the aqueous cleavage of the Si-H bond of Si(OH)2F-H by OH⁻, 3 further explicit waters, etchant at 1 mol/L, associative path by r2SCAN-D4/SMD//B3LYP-D4 (remark: this method missed its lab check; in ωB97M-V/SMD it lies below a neighboring minimum, so is no barrier from that side) => G(TS3, H transfer) − G(isolated reactants) at 25 °C -19.9 kJ/mol
HfO2 in the polar orthorhombic phase (space group Pca2_1, No. 29) with uncompensated V_O on 3.12% of O sites, epitaxial (001) film, in-plane biaxial strain of +2%, Hf32O62 supercell by r2SCAN+rVV10 => mean Z* of Hf 5.13 e, mean Z* of O -2.65 e
gaseous FeI2(CO)2⁺, quartet, rearranged, cation of: dicarbonyldiiodoiron by ωB97M-V//ωB97X-D3(BJ) (remark: spin-contaminated) => electronic energy of the S = 5/2 state relative to the S = 3/2 state 0.16 eV
N on O's site in amorphous Ga2O3, at an O site originally bonded to Ga at 1.86 Å, Ga at 1.86 Å, Ga at 1.91 Å by HISS (remark: a learned potential made the glass; not checked against measurements, and a related check on crystals missed; a single hole may be bound too weakly; one site in one model; includes a lasting rearrangement of the glass) => effective electron correlation energy (U) -0.99 eV
e + TaF2Cl2 → F + TaFCl2+ + 2e (dissociative ionization, gas phase) by CCSD(T)//ωB97X-D3(BJ) (remark: not checked against measurements) => thermochemical threshold Eth(0 K) 13.56 eV
one Cu atom on free-standing pristine monolayer GaSe, where it lands by r2SCAN+rVV10 (remark: this method missed its lab check) => out-of-plane distance from the centre plane of the sheet 3.64 Å
a-InGaO (In:Ga = 1:1), O atom (bonded to 1 In and 2 Ga at 1.87 to 2.10 Å), pristine, quenched model 4 by DFT (r2SCAN) (remark: such values missed their lab check; a learned potential made the glass) => ¹⁷O NMR quadrupolar coupling parameter C_Q 6.42 MHz, quadrupole asymmetry parameter η 0.33
ZrO2 (polar orthorhombic Pca2₁) doped with Mg on 3.12% of the cation sublattice and charge-balanced by vacancies on 1.56% of O sites, -2% biaxially strained (001) film, disorder represented by a single Zr31MgO63 SQS, concerted polarization flip, polar and spacer layers exchanging roles by r2SCAN+rVV10 (remark: this method missed its lab check; real films switch at far lower fields) => homogeneous-switching coercive field from the path's steepest slope, forward 8.9 MV/cm, intrinsic Ec from the steepest slope of the path (backward) 7.2 MV/cm
reaction TiCp(NH)Cl2* → TiCpNCl2* + H* on N/Ti-terminated TiN(100) by rev-vdW-DF2 => dTS(N-H), breaking bond 1.44 Å, magnitude of the imaginary frequency at the transition state in the rigid-slab approximation 1097 cm^-1, q_ads(TS), net Bader charge -0.82 e, zero-point energy contribution to the forward activation barrier -0.14 eV
amorphous InGaZnO_x (In/Ga/Zn molar ratio 2/1/2), O vacancy (charge +1; the missing O was bonded to 1 In, 1 Ga and 1 Zn; nearest metals Ga at 1.9 Å, Zn at 2.1 Å, Zn at 2.6 Å, In at 3.0 Å and Ga at 3.7 Å) by LAK on r2SCAN geometries (remark: not checked against measurements; a learned potential made the glass; this form is never the stable one in HSE06) => second-moment width √M2 of the full In, Ga and H ESR hyperfine envelope 66.6 mT, standard deviation of the full EPR spectrum due to In, Ga and H hyperfine splittings excluding the largest-contributing nucleus 13.0 mT, fractional spin participation ratio in a supercell of approximately 160 atoms 0.045
Hg3Tl (Pm-3m, cubic), structure optimized with r2SCAN by DFT (r2SCAN) => mean Fermi velocity vF 13.0 ×10⁵ m/s
chlorine-passivated Si(100)-2×1 surface with one chlorine atom on each dimer atom, etch step (*Si)2(*SiCl)SnCl + Cl2(g) → (*Si)(*SiCl)SnCl2 + *SiCl (Cl2 breaking the Sn-Si back bond; Sn in place of the reacting Si atom), 1.18 nm² surface cell by r2SCAN+rVV10 => barrier ZPE correction (referenced to the adsorbed initial state) -0.01 eV, zero-point energy correction to the TS energy with respect to the isolated reactants 0.00 eV, ΔE_ZPE of adsorption into the pre-reaction state 0.01 eV, ΔZPE_rxn (separated reactants → product) 0.03 eV
hcp Ru (11-24)[1-100] symmetric tilt grain boundary by DFT (PBEsol) (remark: the same calculation in r2SCAN missed its lab check) => γGB 2.144 J m⁻²
an isolated pair of neutral B and Mg atoms, lowest electronic state found, the interaction energy over the bare nuclei's repulsion by scalar-relativistic r2SCAN (remark: not checked against measurements) => screening function Φ(R = 1.3 Å) 0.0123, screening function Φ(R = 1.4 Å) 0.00877, screening function Φ(R = 1.5 Å) 0.00581, screening function Φ(R = 1.6 Å) 0.00347, screening function Φ(R = 1.8 Å) 0.000469, screening function Φ(R = 2 Å) -0.00102
Co(0001) with a single adatom, reaction Co* + 2 HCl(g) + NH3(g) → CoCl2(NH3)(g) + H2(g) at the added Co atom (originally bonded to 3 Co), 1.31 nm² surface cell by RPBE//r2SCAN+rVV10 (remark: not checked against measurements) => overall reaction energy, normalised to the number of atoms removed -0.84 eV
H/Si(001)-(2×1) with one As atom at the nearest like surface site not directly bonded to the active site, reaction H* + H* → H2(g) (recombinative desorption) at the two atoms of one dimer (Si-H and Si-H), no As–H bond, A = 2.36 nm² by r2SCAN+rVV10 (remark: this method missed its lab check on barriers) => ΔE‡ 2.68 eV, reverse reaction barrier relative to the adsorbed product state 0.51 eV
gas-phase reaction Ru(cymene) + Si(NH2)4 → RuH(NHSi(NH2)3)(cymene), second reactant: a molecular model of an amino group; surface modeled: silicon nitride; cymene: p-cymene by ωB97X-V => Hirshfeld partial charge on the Ru atom of the first reactant 0.19 e
the reaction MoOCl* → MoO* + Cl* on Mo(110) by harmonic transition-state theory on optB88-vdW//rev-vdW-DF2 (remark: the same calculation in rev-vdW-DF2 missed its lab check on barriers) => decadic logarithm of the forward rate coefficient in s⁻¹ at 200 °C 8.5, decadic logarithm of the forward rate coefficient in s⁻¹ at 300 °C 9.2, decadic logarithm of the forward rate coefficient in s⁻¹ at 400 °C 9.7, common logarithm of the rate constant of the back reaction in s⁻¹ per site, at 300 °C and unit coverages 10.8
Ti2AlN (P63/mmc, hexagonal), Mo_Al by DFT (r2SCAN) (remark: not checked against measurements) => dissolution energy of Mo with elemental bulk Mo and Al as reference states 1.29 eV
rutile titanium(IV) oxide (P42/mnm, tetragonal), P_O by hybrid DFT (HSE06) (remark: this charge state isn't settled) => nearest-neighbour P–O distance, charge state +7 1.51 Å, P off-site displacement, q = +7 2.64 Å, nearest-neighbour P–O distance, charge state +5 1.58 Å, P off-site displacement, q = +5 1.57 Å, nearest-neighbour P–O distance, charge state +4 1.58 Å, P off-site displacement, q = +4 1.56 Å
gas-phase reaction La(OH)3 → La(OH)2 + OH by a collision-limit estimate on r2SCAN-D4//PBE0-D3(BJ) (remark: not checked against measurements) => upper bound on log10(k∞/s⁻¹) at 200 °C -37.0, upper bound on log10(k∞/s⁻¹) at 300 °C -27.5, upper bound on log10(k∞/s⁻¹) at 400 °C -20.9
Al (Fm-3m), free-standing 0.95 nm diameter [111] nanowire, 31 atoms per repeat by RPBE on rescaled r2SCAN geometries => DOS at EF 0.854 states/(eV atom)
amorphous Al2O3 with 7.2 OH/nm², MoO2Cl2 adsorbed on a full inhibitor layer of 1,2-ethanedithiol (bound by ethanedithiol + OH* → C2H5S2* + H2O; 2.7 per nm²), lateral cell area 1.11 nm², under 10 Pa of gas by transition-state theory on r2SCAN+rVV10 (remark: not checked against measurements; one patch of a glass that a learned potential made; the slab has a lower form; with estimated vibrations) => common logarithm of the fraction of sites occupied by the intact molecule at equilibrium at 400 °C, disregarding reactions -6.9
gas-phase reaction TaCl4Br → TaCl3Br + Cl by a collision-limit estimate on ωB97M(2)//PBE0-D3(BJ) (remark: not checked against measurements) => upper bound on log10(k∞/s⁻¹) at 200 °C -21.0, upper bound on log10(k∞/s⁻¹) at 300 °C -14.3, upper bound on log10(k∞/s⁻¹) at 400 °C -9.6